Simulation summary

Formula; System; Method; Calculated band-gap energy [eV]; experimental value
hawleyite (cadmium sulphide); at 4 GPa; DFT (PBEsol); 1.1; CdS (sphalerite, F-43m) at ambient pressure: band gap = 2.42 eV (298 K)